First-principles data

Q: What does MACE-MPA-0 (machine-learned potential) give for an In_Al center (next to 6 Al, 6 Ni and 2 Pt) in Pt-Ni-Al compound PtNi2Al3 (space group Pmmm, #47) (1 in 12)?
A: The substitution energy is 1.48 eV.